First-principles data

compound  space group  system  functional  remark  result
N2PtS2Sr3  P21/c, no. 14  -  r2SCAN  -  largest local moment 0.10 μ_B; Js 0.01 T; magnitude of the spin polarisation P at the Fermi energy 6 %; min(E_non-FM) − EFM 28 meV per magnetic atom
ZrFe2Ge2  I4/mmm  (116) surface  r2SCAN  -  work function φ 4.35 eV
CrAsO4  I41md  -  r²SCAN+U  -  bulk modulus B0 223 GPa
CuMn3Ta2  P63/mmc, no. 194  -  r2SCAN  -  shear modulus μ 96 GPa; E 228 GPa
Mn3O6Ti  P31m, no. 157  -  r²SCAN+U  the magnetic order is undecided  largest local moment 4.26 μ_B; Js 0.18 T; min(E_non-FM) − EFM -39 meV per magnetic atom
Ba2Bi2OSe4  P4/mmm, no. 123  -  r2SCAN  -  net magnetic moment μ 0.00 Bohr magnetons per atom
C2Mn2Nb  P-3, no. 147  double counting: fixed, bands: r2scan, kelvin: 600  r²SCAN+DMFT at 600 K with a fixed double counting, paramagnetic  -  band gap of the paramagnetic state from DMFT 0.0 eV; maximum single-axis long-lived local moment of the paramagnetic phase from DMFT 0.50 μ_B; maximum DMFT instantaneous local moment √⟨m_z²⟩ 1.95 μ_B
Fe5GeZr  P4/nmm, no. 129  -  r2SCAN  -  net magnetic moment μ 1.88 Bohr magnetons per atom
HgS4Y2  I-4m2, no. 119  -  AFQMC on cohesion (against r²SCAN+rVV10)  -  change in cohesive energy on going from DFT to auxiliary-field QMC -0.08 eV per atom
Cu2O4Zn3  Pca21, no. 29  -  r2SCAN  -  formation energy from the elements -1.21 eV per atom
K2Nb3O11Sb  C2/c, no. 15  -  r2SCAN  -  V/N 12.5 Å³/atom
Mn2Ni3Si3  Pm, no. 6  -  r2SCAN  -  net magnetic moment μ 0.00 Bohr magnetons per atom